ordered Si0.875Ge0.125 [R3] by Tersoff (force field) => mixing enthalpy (reference states: Ge and Si, both in space group R-3) -2.563 meV per atom
ordered In0.75Ga0.25P [P-43m] by DFT (PBEsol) (remark: doubtful) => mean electronic dielectric constant ε_∞ 11.78, isotropically averaged refractive index n(λ → ∞) 3.432
CdCl2 [R-3m] by rev-vdW-DF2 => electron band mass 0.35 mₑ
AgCu2Sn [P2_1/m], (010)-oriented surface, 8.9 Å slab by WC (remark: doubtful: it includes the strain energy of another functional's geometry) => specific surface energy 1.0 J/m^2
ordered AlAs0.25Sb0.75 [R3m] by PET-OMAD-S (machine-learned potential) => volume per atom 28 Å³/atom
IrNiCuAl3 [P4mm] by SevenNet-0 (machine-learned potential) (remark: doubtful: it relaxed to a cell whose proportions differ from the given one's by over 8%) => bulk modulus B_0 148 GPa
GaAlAs2 [P3m1], (11-20) surface, 10.0 Å film by PBE+D4 (remark: doubtful: it includes the strain energy of another functional's geometry) => specific surface energy 0.8 J/m^2
WNbSi4, (001) thin film, thickness t ≈ 12 Å by DFT (LDA) => electronic density of states near the Fermi level (within about 0.2 eV) 0.439 states/eV per atom